Compound  Symmetry  Case  Functional  Result
Na₂Mg₂Zr₈Cd₃N₄  No. 156  -  r2SCAN  flatness of the equilibrium shape 3.11; share of the equilibrium shape on its main form of face 63 %; mean surface energy of the equilibrium shape 0.72 J/m²; formation energy of a 5 nm particle -0.709 eV per atom; sphericity of the equilibrium shape 0.71
Zr3In2N2  R-3m  no spin  r2SCAN  volume 16.9 Å³ per atom